Simulation summary

Task: estimate the DFT (r2SCAN) result for Ir2 Nb5 Ta1 (P-4m2).
Answer: principal EFG component Vzz at the Ir site -2.05 ×10²¹ V/m² and Ir-site field-gradient asymmetry parameter 0.49

Q: What does r2SCAN with HSE06 band edges give for a manganese atom occupying a scandium lattice site (Mn_Sc) in orthorhombic perovskite YScO3 (at the allowed chemical potentials that minimize its formation energy) (remark: further charges may be stable)?
A: The defect formation enthalpy with the Fermi energy at midgap is 0.37 eV.

Task: estimate the DFT (r2SCAN) result for Au-197 Moessbauer spectrometry of Au4 La1 Sr3 (Im-3m).
Answer: quadrupole splitting (QS) at the Au site -0.30 mm/s, principal EFG component Vzz at the Au site -2.82 ×10²¹ V/m² and Au-site field-gradient asymmetry parameter 0.00

Task: estimate the r2SCAN + SOC result for Fe2 Mn1 Ti1 (P4/mmm).
Answer: MAE/V 0.56 MJ/m³, anisotropy energy E_ani 0.061 meV per magnetic atom, μ₀H_a 0.95 T, magnetic hardness parameter 0.57 and BH_max limit 435 kJ/m³

Q: What does r2SCAN+rVV10 with HSE06 band edges give for a trigonal Pr2O2Se(0001)/tetragonal PbBrF(001) heterostructure (remark: 4f levels left out)?
A: The CBO (Pr2O2Se − PbBrF) is 2.55 eV.

Task: estimate the DFT (r2SCAN) result for Au6 Ba2 Ge1 (P-3m1).
Answer: principal EFG component Vzz at the Au site -12.6 ×10²¹ V/m² and Au-site field-gradient asymmetry parameter 0.82

Task: estimate the r2SCAN+U result for BiW4O12 (Fmmm).
Answer: average Bader volume of Bi 15.2 Å^3, average Bader volume of W 9.4 Å^3 and average Bader volume of O 14.0 Å^3

Q: What does r2SCAN + SOC give for Y3Co4Ga4 (I-43m)?
A: The orbital moment μL of Y with magnetisation parallel to [101] is 0.006 Bohr magnetons and the orbital moment μL of Y with magnetisation parallel to [1 0 −1] is -0.004 Bohr magnetons.

Q: What does DFT (r2SCAN) give for Cd4 Hg1 O5 (I4/m)?
A: The principal EFG component Vzz at the Hg site is -6.33 ×10²¹ V/m², the Hg-site field-gradient asymmetry parameter is 0.00, the absolute value of eQV_zz/h at the mercury nucleus is 59.3 MHz and the highest ν_NQR(Hg) is 29.6 MHz.

Q: What does r2SCAN+rVV10 give for Ca1 Cl8 Ir1 Na2 (P2/m)?
A: The magnitude of the spin contribution to the iridium magnetic moment in the presence of SOC is 0.05 Bohr magnetons.

Q: What does r2SCAN with HSE06 band edges give for antisite titanium on the lead sublattice (Ti_Pb) in tetragonal perovskite PbTiO3 (at the allowed chemical potentials that minimize its formation energy) (remark: further charges may be stable)?
A: The defect formation enthalpy with the Fermi energy at midgap is 1.51 eV.

Q: What does DFT (r2SCAN) give for Sc3Co2 (P-3m1) (remark: The state that began with all its spins parallel has lost its moments, and lies 17 meV per spin above this order in r2SCAN, which is far less than parallel spins do in the model. So its spins don't follow the model, and none of these values can be relied on)?
A: The Curie–Weiss θ is 73 K.

Q: What does DFT (r2SCAN) give for Al10 Mn2 Sc1 (Cmcm)?
A: The average Bader charge of Al is 0.42 e.

Task: estimate the DFT (r2SCAN) result for Au1 Cu1 Mg3 Y3 Zn1 (P-6).
Answer: lowest plasmon energy 3.98 eV, optical transparency window width ΔE above the plasmon 0.00 eV and width of the hyperbolic frequency range 0.00 eV

Q: What does r2SCAN + SOC give for free holes in Ge1 Sn1 Te2 (Pnma) (remark: The undoped crystal's own electrons and holes change the coefficient by 10 μV/K or more up to 10¹⁸ per cm³ at 300 K, up to 10¹⁹ at 600 K and up to 10²⁰ at 900 K, and the second set's often at heavier doping and lower temperature too. Those values, of which some even have their sign reversed, hang on the gap, and on giving electrons and holes the same relaxation time. r2SCAN usually makes a gap too narrow. HSE06 gives these bands a gap of 0.47 eV)?
A: The maximum power factor per unit relaxation time (PF/τ) at room temperature is 8.0 ×10¹⁰ W/(m K² s), the maximum power factor per unit relaxation time (PF/τ) at 600 K is 17 ×10¹⁰ W/(m K² s) and the maximum power factor per unit relaxation time (PF/τ) at 900 K is 24 ×10¹⁰ W/(m K² s).

Task: estimate the r2SCAN+U result for O8 P2 Rb1 W1 (P21/c) (at T = 300 K).
Answer: Λ_median of heat-carrying phonons 4.6 nm and median phonon lifetime (heat-carrying modes) 3.5 ps

Q: What does DFT (r2SCAN) give for Cl3 Cu3 H6 O6 Y1 (P-3m1) (at T = 300 K)?
A: The median phonon group velocity (heat-carrying modes, minimum-κ direction) is 2.0 km s⁻¹ and the median phonon lifetime (heat-carrying modes, minimum-κ direction) is 2.7 ps.

Task: estimate the HSE06 + SOC result for GeIr2Se5 (P2/m).
Answer: intrinsic carrier density at 600 K 8.3e+14 cm⁻³

Task: estimate the DFT (r2SCAN) result for La2AuGa4Al3 (P-4m2).
Answer: absolute value of eQV_zz/h at the gold nucleus 164 MHz and highest ν_NQR(Au) 82.0 MHz

Task: estimate the DFT (r2SCAN) result for Ir1 La1 Sn2 (Immm).
Answer: principal EFG component Vzz at the Ir site 14.5 ×10²¹ V/m², Ir-site field-gradient asymmetry parameter 0.97, absolute value of eQV_zz/h at the iridium nucleus 286 MHz and highest ν_NQR(Ir) 164 MHz

Q: What does DFT (r2SCAN) give for a-Fe–Nb–B (69 at.% Fe, 8 at.% Nb and 23 at.% B) (remark: a learned potential made the glass; the density missed its lab check)?
A: The Young's modulus E is 165.768 GPa, the mean coordination by solid-angle shells is 12.080 and the mean bond length by solid-angle shells is 2.486 Å.

Task: estimate the DFT (r2SCAN) result for Ba4 Ir1 (I41/amd).
Answer: absolute value of eQV_zz/h at the iridium nucleus 411 MHz and highest ν_NQR(Ir) 205 MHz

Q: What does r2SCAN + SOC give for Sr3Mn4Ge4 (I-43m)?
A: The MAE/V is -0.60 MJ/m³ and the anisotropy energy E_ani is -0.23 meV per magnetic atom.

Q: What does r2SCAN + SOC give for free holes in H6 O6 Sr2 Zn1 (P21/c) (remark: The holes are so heavy that they may hop rather than move in bands, which the calculation assumes)?
A: The maximum power factor per unit relaxation time (PF/τ) at 600 K is 8.9 ×10¹⁰ W/(m K² s) and the maximum power factor per unit relaxation time (PF/τ) at 900 K is 7.5 ×10¹⁰ W/(m K² s).